Q: What does r2SCAN+rVV10 give for ThSbTe (space group P4/nmm)?
A: The interband ε2 (3 eV) is 14 and the interband ε2 (5 eV) is 10.

Task: estimate the r2SCAN meta-GGA result for Ca2MgSn8 (space group P4/mmm).
Answer: interband ε2 (3 eV) 6.7 and interband ε2 (5 eV) 5.0

Q: What does r2SCAN meta-GGA give for the Ca-Pt-In compound CaPt2In7 (space group I4/mmm)?
A: The interband ε2 (3 eV) is 9.2 and the interband ε2 (5 eV) is 4.3.

Task: estimate the r2SCAN meta-GGA result for ScRu6As4 (space group P-6m2).
Answer: interband ε2 (0.5 eV) 31, interband ε2 (0.75 eV) 46, interband ε2 (1 eV) 37, interband ε2 (1.25 eV) 33, interband ε2 (1.5 eV) 31 and interband ε2 (2 eV) 25